{"compound": "InGeF7", "space_group": "P2_1, #4", "system": "for T = 300 K", "method": "r²SCAN", "phononic part of the thermal conductivity [W m⁻¹ K⁻¹]": 2.1, "isotopically pure lattice thermal conductivity [W m⁻¹ K⁻¹]": 2.1, "polycrystalline lattice thermal conductivity (100 nm grain size) [W m⁻¹ K⁻¹]": 1.8, "lattice thermal diffusivity αL [mm²/s]": 0.75, "volumetric heat capacity at constant volume [MJ/(m³ K)]": 2.75, "specific-heat-weighted anharmonic phonon linewidth in percent of frequency": 3.3}
{"compound": "PdSnSe4", "space_group": "C2/m, #12", "method": "HSE06 + spin-orbit coupling", "intrinsic carrier density at 300 K [cm^-3]": 3e+16, "intrinsic carrier density at 600 K [cm^-3]": 2.3e+18, "intrinsic carrier density at 900 K [cm^-3]": 1.3e+19}
{"compound": "Y2GeO5", "space_group": "P2_1/c, #14", "method": "r²SCAN", "average on-site force constant of Y [N/m]": 237, "average on-site force constant of Ge [N/m]": 580, "average on-site force constant of O [N/m]": 223}
{"compound": "BaP3", "space_group": "C2/m, #12", "method": "r²SCAN+rVV10", "mean phonon frequency ⟨ω⟩ for Ba atoms [cm-1]": 84, "mean phonon frequency ⟨ω⟩ for P atoms [cm-1]": 273}